| formula | symmetry | system | functional | remark | ΔE_f [eV per atom] |
|---|---|---|---|---|---|
| In3AlN2As2 | No. 8 | - | r2SCAN meta-GGA | - | -0.18 |
| CoPt7 | No. 225 | - | r2SCAN meta-GGA | - | -0.09 |
| Mg3Hg2STe4 | No. 160 | - | vdW-DF-C09 | - | -0.63 |
| ZrTiS4 | No. 12 | - | r2SCAN meta-GGA | - | -1.51 |
| Zr6PdSe2 | P-62m | - | PET-OMat-S (machine-learned potential) | - | -0.69 |
| Mn2Pt2Ni5 | No. 12 | - | DFT (PBEsol) | - | -0.03 |
| NaAlAsH | P63mc | - | MACE-MPA-0 (machine-learned potential) | - | -0.46 |
| Pb8S5Se3 | No. 12 | C2/m-ordered, unlike-pair fraction 38% | r2SCAN meta-GGA | - | -0.67 |
| BaTa7O9 | P4/mmm | - | BEEF-vdW | doubtful: it includes the strain energy of another functional's geometry | -2.27 |
| La3Hg3Sb4 | No. 220 | - | r2SCAN+D4 | - | -0.72 |
| AgAlZrSe4 | No. 82 | - | SCAN+rVV10 | doubtful: it includes the strain energy of another functional's geometry | -0.88 |
| Cs2AgCl | No. 63 | - | SevenNet-0 (machine-learned potential) | - | -1.08 |
| SnMn3STe3 | No. 156 | - | r2SCAN meta-GGA | - | -0.48 |
| HgZrF6 | P-31c | - | SG4 | doubtful: it relaxed to a cell whose proportions differ from the given one's by over 8% | -2.78 |
| HfZrFe7 | No. 8 | - | r2SCAN meta-GGA | doubtful: it includes the strain energy of another functional's geometry | -0.11 |
| BaSrSe2O8 | No. 164 | - | HSE06 hybrid DFT | - | -1.74 |